gaseous SbO⁺, singlet, cation of: antimony monoxide by ωB97X-D3(BJ) -> zero-point energy E<sub>ZP</sub> 0.064 eV, ω<sub>e</sub> 1035 1/cm
fragmentation of an adsorbed star-shaped C4 cluster into adsorbed CCC and a carbon adatom on iridium (111), star-C4: three bare carbon atoms around a fourth by RPBE//rev-vdW-DF2 -> energy barrier for the surface reaction from the adsorbed initial state 0.79 eV
bare (110) face of tungsten, reaction Hf(NEtMe)4 → Hf(NEtMe)3* + NEtMe* (Hf(NEtMe)4 = tetrakis(ethylmethylamido)hafnium) at a full inhibitor layer of pyridine (bound by pyridine → C5H4N* + ½ H2; 4.7 per nm²), 1.48 nm² periodic slab model by optB88-vdW//r²SCAN+rVV10 (remark: not checked against measurements; from a constrained structure, not a true saddle; the inhibitors move aside, over an unknown barrier) -> transition-state level, with the zero of energy at the separated reactants 4.74 eV, transition-state energy relative to the adsorbed state 5.68 eV, inhibitor-induced shift in transition-state energy (inhibited minus uninhibited surface, each at its best site) 7.42 eV
polar orthorhombic (Pca21) ZrO2 with Y on 6.25% of the cation sites and Nb on 6.25% of the cation sites, (001) film at -2% biaxial strain, one quasi-random Zr28Y2Nb2O64 cell, uniform polarization reversal with the polar and spacer layers swapping roles by r²SCAN+rVV10 (remark: not checked against measurements) -> barrier height for polarization switching 38.8 meV per formula unit, E<sub>reversed</sub> − E<sub>initial</sub> (dopants fixed in place) -1.6 meV per formula unit, P<sub>s</sub> along c (ΔP/2) 60.2 μC cm⁻²
wurtzite ZnO with 75% Mg on the cation sublattice, no applied stress, one SQS realization with cell contents Mg<sub>36</sub>Zn<sub>12</sub>O<sub>48</sub> by LDA (remark: not checked against measurements) -> c-axis longitudinal speed of sound under open-circuit conditions 7.42 km/s
wurtzite GaN with 16.7% Lu on the cation sublattice, (0001) epitaxial film, 0% biaxial strain, alloy modeled by one Ga<sub>40</sub>Lu<sub>8</sub>N<sub>48</sub> SQS by r²SCAN (remark: the same calculation in r2SCAN+rVV10 missed its lab check) -> ion-clamped dielectric constant perpendicular to c 5.63, ε<sub>zz</sub>^∞ (z ∥ c) 5.77
O vacancy in the near-interface region of amorphous SiO<sub>2</sub> on a single MoS<sub>2</sub> layer, within amorphous SiO<sub>2</sub> at 2.7 Å from interface 1, bonded neighbors of site: 2 Si, E<sub>F</sub> − E<sub>V</sub>(monolayer MoS<sub>2</sub>) = 0, vs. molecular O<sub>2</sub> by r²SCAN+rVV10 (remark: one site in one model; not converged with the cell's size; not checked against measurements) -> E^f (q = +2) 6.19 eV
Pca21-phase Hf<sub>0.5</sub>Zr<sub>0.5</sub>O<sub>2</sub> doped with 6.25% La and 6.25% Al (cation-site basis) and containing 3.12% compensating O vacancies (O-site basis), no applied stress, one SQS realization with cell contents Hf<sub>14</sub>Zr<sub>14</sub>La<sub>2</sub>Al<sub>2</sub>O<sub>62</sub> by GGA-PBEsol (remark: the polar phase is strongly distorted) -> ε<sub>r</sub>^S (static, mean) 30.1, long-axis (a) static dielectric constant, strain-clamped 21.8, clamped static relative permittivity along b 28.6, κ along the polar axis c (static, fixed strain) 39.9
reaction HfCl(OH)<sub>3</sub>(g) → Hf(OH)<sub>3</sub>(g) + Cl(g) by PBE0-D3(BJ)//ωB97X-D3(BJ) (remark: not checked against measurements) -> bond dissociation energy D_0 5.30 eV
a-Al<sub>2</sub>O<sub>3</sub> (7.2 OH/nm²), reaction [C6H6N]* + Mo(PhEt)2 → [C6H6N]Mo(PhEt)* + PhEt (Mo(PhEt)2 = bis(ethylbenzene)molybdenum) at a full inhibitor layer of aniline (bound by aniline + OH* → C6H6N* + H2O; 4.5 per nm²), less one molecule per cell,, 1.11 nm² periodic slab model by optB88-vdW//r²SCAN+rVV10 (remark: not checked against measurements; one patch of a glass that a learned potential made; the slab has a lower form) -> overall energy change of reaction from isolated reactants to isolated products 1.05 eV
aqueous equilibrium [Zn(C4H5O6)(H2O)4]⁺ + H2O ⇌ [Zn(C4H4O6)(H2O)5] + H⁺, ligand, in any protonation state: L-tartrate by ωB97M-V/SMD//B3LYP-D4 with 12 explicit outer waters (remark: this method missed its lab check; the method's mean absolute error on like measurements is 1.6 log units) -> acid ionization constant (pK_a) at 25 °C 2.0, standard Gibbs free energy change for the reaction at 25 °C 11.2 kJ/mol
isolated neutral Cr–Pt diatomic system, lowest-energy state found, zero impact parameter, as a function of c.m. collision energy by scalar-relativistic CCSD(T) (remark: not checked against measurements) -> r<sub>min</sub>(E = 300 eV) 0.857 Å, r<sub>min</sub>(E = 1000 eV) 0.643 Å, r<sub>min</sub>(E = 3000 eV) 0.4631 Å
[Sn(H<sub>2</sub>O)<sub>5</sub>]²⁺ + C<sub>3</sub>H<sub>4</sub>N<sub>2</sub> = [Sn(C<sub>3</sub>H<sub>4</sub>N<sub>2</sub>)(H<sub>2</sub>O)<sub>3</sub>]²⁺ + 2 H<sub>2</sub>O (aqueous), ligand, in any protonation state: pyrazole by PBE0-D3(BJ)/SMD//B3LYP-D4 with no outer waters (remark: the same calculation in ωB97M-V/SMD missed its lab check; the method's mean absolute error on like measurements is 8.8 log units) -> log K for binding at 25 °C 2.5
SiCl4 adsorbed on GaAs(100)-(2×2), ending in As-S pairs, molecularly adsorbed at 0.78 per nm² by r²SCAN+rVV10 -> E<sub>def</sub>,surf 0.00 eV, adsorbate preparation energy 0.01 eV, interaction energy of adsorbate and substrate frozen in their adsorbed geometries -0.52 eV, adsorption energy contribution from nonlocal vdW correlation -0.35 eV, change in vibrational zero-point energy (ZPE) due to adsorption 0.01 eV, top harmonic vibrational wavenumber of the adsorbate 618 1/cm
(31-42) twin boundary in A3 Ti by r²SCAN (remark: not checked against measurements; r2SCAN puts another bulk phase lower; may depend on the cell's size; the boundary is a wide layer) -> separation work with plain, relaxed crystal surfaces as the final state 3.39 J/m^2
polar orthorhombic (Pca21) Hf0.5Zr0.5O2 with Ti on 6.25% of the cation sites, (001) film at +3% biaxial strain, one quasi-random Hf15Zr15Ti2O64 cell, single domain, axis 1 the long one and 3 along the polarization as counted from fluorite by r²SCAN+rVV10 -> e33^clamped-ion 0.54 C/m², piezoelectric tensor component e33, internal-displacement contribution -3.26 C/m², C33 at fixed internal atomic coordinates 412 GPa
isolated neutral Y–Tl diatomic system, lowest-energy state found, zero impact parameter, as a function of c.m. collision energy by scalar-relativistic CCSD(T) (remark: not checked against measurements; lacks spin-orbit coupling, which matters here; less sure, as one determinant describes the pair poorly) -> r<sub>min</sub>(E = 1 eV) 2.310 Å, r<sub>min</sub>(E = 3 eV) 2.149 Å
the aqueous cleavage of the Ge-Sn bond of GeH2(OH)-SnH3 (a cluster model of GeSn) by OH⁻, 3 further explicit waters, etchant at 1 mol/L, direct path with no adduct by ωB97M-V/C-PCM//B3LYP-D4 (remark: this method missed its lab check) -> free energy of the pre-reaction complex with respect to the isolated reactants at 25 °C 12.6 kJ/mol, Gibbs free energy ΔG of transition state 1 (where Ge–O forms, Ge–Sn breaks and H is transferred) relative to the reactants at infinite separation at 25 °C 72.7 kJ/mol, Gibbs energy with respect to the infinitely separated reactants of the intermediate with the bond cleaved and a new group attached to the centre at 25 °C 9.3 kJ/mol, G<sub>rel</sub> of the 2nd TS (H transfer, 25 °C, reference: reactants at infinite separation) 62.1 kJ/mol, relative Gibbs energy of the post-reaction complex (25 °C, separated reactants as zero) 23.1 kJ/mol
amorphous In-Ga-Zn oxide (In:Ga:Zn = 2:1:3), Zn atom (bonded to 4 O; 3.87 Å from the defect) at interstitial H (charge -1; as H on metal; nearest metals Ga at 1.7 Å, Zn at 2.0 Å, Zn at 2.4 Å, Zn at 2.8 Å and Zn at 3.2 Å) by r²SCAN (remark: such values missed their lab check; a learned potential made the glass; usually not the lowest form at this charge) -> ⁶⁷Zn NQCC (C_Q) -15.8 MHz, quadrupolar asymmetry 0.72
fluorine-passivated β-Ga<sub>2</sub>O<sub>3</sub>(010) with 11.6 fluorine atoms per nm², reaction Ga* + 3 F* + C2H6(g) → Ga vacancy + GaF2(C2H5)(g) + HF(g) at a top Ga atom (originally bonded to 3 F and 2 O), in-plane supercell area: 1.37 nm2 by RPBE//r²SCAN+rVV10 (remark: r2SCAN+rVV10 missed its lab check on which materials etch; the surface is metastable, as it has a lower form) -> overall ΔE per removed atom 2.76 eV
amorphous InGaZnO<sub>4</sub> quenched at 270 K/ps, In atom (bonded to 4 O; 3.65 Å from the defect) at an O vacancy (charge 0; the missing O was bonded to 1 In, 2 Ga and 1 Zn; nearest metals In at 1.2 Å, Ga at 1.7 Å, Ga at 2.3 Å, Zn at 2.6 Å and In at 3.6 Å) by HSE06 on r²SCAN geometries (remark: such values missed their lab check, which had only other elements; a learned potential made the glass) -> C_Q (e²qQ/h) of ¹¹⁵In 209 MHz
amorphous Si3N4 with 4.3 NH2 and 4.3 NH per nm², reaction [C2H3O2]* + HfCp2Cl2 → Cl* + [C2H3O2]Hf(C5H5)2Cl (HfCp2Cl2 = dichlorobis(cyclopentadienyl)hafnium) at a full inhibitor layer of acetic acid (bound by AcOH + NH2* → C2H3O2* + NH3; 4.3 per nm²), 1.16 nm² cell, gas at 10 Pa by transition-state theory on rev-vdW-DF2//r²SCAN+rVV10 (remark: not checked against measurements; from a constrained structure, not a true saddle; its edge-sharing tetrahedra may be unusually reactive; one patch of a glass that a learned potential made; the slab has a lower form; with estimated vibrations) -> activation energy for reaction out of the adsorbed state from the Arrhenius equation at 250 °C 2.40 eV, log10 of the rate constant from the adsorbed state in s⁻¹ at 250 °C -11.8, base-10 logarithm of the reactive sticking coefficient, 250 °C -23.0
amorphous Ga-Zn oxide (Ga:Zn = 5:1), Ga atom (neighbours O at 1.84, 1.88 and 1.89 Å; nearest metal Ga at 3.17 Å; 1.64 Å from the defect) with the most spin in its sphere at an O vacancy (charge +1; the missing O was bonded to 3 Ga; nearest metals Ga at 1.6 Å, Ga at 2.3 Å, Ga at 2.5 Å, Ga at 2.9 Å and Ga at 3.3 Å) by r²SCAN (remark: not checked against measurements; a learned potential made the glass; it may ionize in a larger cell; this method's Ga and In couplings were 30 to 70% too small in two measured radicals; the isotropic part lacks core polarization; this form is never the stable one in HSE06) -> A<sub>iso</sub>(⁶⁹Ga) 2916 MHz, principal ⁶⁹Ga hyperfine coupling constant of smallest magnitude 2843 MHz, intermediate-magnitude ⁶⁹Ga A-tensor principal component 2844 MHz, ⁶⁹Ga hyperfine principal value (largest in magnitude) 3061 MHz
reaction SiH2N(C(CH3)(NCH(CH3)2))(CH(CH3)2)* → iPr-amd* + SiH2* on Ni/Si-terminated NiSi(010) (axes b < a < c), iPr-amd: N,N'-diisopropylacetamidinate by r²SCAN+rVV10//rev-vdW-DF2 (remark: not checked against measurements) -> surface reaction energy ΔE, each adsorbate in its own cell -0.78 eV